First-principles data

Task: estimate the r²SCAN result for SrRu2GeP (I4mm) (remark: metallic, and in good metals electrons carry most of the heat).
Answer: Wiedemann–Franz electronic thermal conductivity at 300 K 32 W/m·K, ratio of bulk to shear moduli (K/G) 1.37, speed of longitudinal sound waves 4.89 km/s, sound velocity vT (shear mode) 2.98 km/s, mean acoustic wave velocity 3.29 km/s, Debye temp. 371 K and κ_min 0.87 W/m·K

Task: estimate the r²SCAN+rVV10 result for C2H10CeCl3O3 (P-1, No. 2).
Answer: calculated energy band gap 1.01 eV

Q: What does r²SCAN+rVV10 give for Er2NCl3 (C2/m, No. 12)?
A: The E(VB) − E(VB−1) is 0.50 eV.

Task: estimate the r²SCAN result for CrRhAs2 (Pmc21, No. 26).
Answer: Cr 3d orbital occupancy per atom 5.1, occupied Cr 3d band center relative to the Fermi level -2.37 eV, Rh 4d orbital occupancy per atom 8.3, occupied Rh 4d band center relative to the Fermi level -3.20 eV, As 4s orbital occupancy per atom 1.6 and occupied As 4s band center relative to the Fermi level -11.95 eV

Q: What does r²SCAN give for Y3PtIn5 (P-62m)?
A: The V/N is 24.0 A^3/atom.

Task: estimate the HSE result for Y2MnCrO6 (P21/c, No. 14).
Answer: calculated direct gap Eg^dir 2.76 eV

Task: estimate the r²SCAN result for MnIr5 (P2/m, No. 10).
Answer: heat of formation -0.16 eV/atom

Task: estimate the HSE result for FeInNpO6 (P42nm, No. 102).
Answer: calculated energy band gap 2.88 eV

Q: What does r²SCAN+rVV10 shifted to the HSE06 gap give for CsCeHgBr6 (P312, No. 149)?
A: The real part of the refractive index at 589 nm with the electric field perpendicular to c is 1.75 and the refractive index n in the crystallographic c direction at λ = 589 nm is 1.73.

Task: estimate the r²SCAN+rVV10 result for CaIn2Sb2 (P63/mmc, No. 194).
Answer: V/N 31.7 A^3/atom

Task: estimate the r²SCAN result for MgPd9In2 (P4/mmm, No. 123).
Answer: Pd 4d orbital occupancy per atom 9.4, occupied Pd 4d band center relative to the Fermi level -2.50 eV, In 5s orbital occupancy per atom 1.1, occupied In 5s band center relative to the Fermi level -5.96 eV, In 5p orbital occupancy per atom 1.9 and occupied In 5p band center relative to the Fermi level -3.63 eV

Task: estimate the r²SCAN result for Rb2Rh2US6 (C2/m).
Answer: V/N 24.3 A^3/atom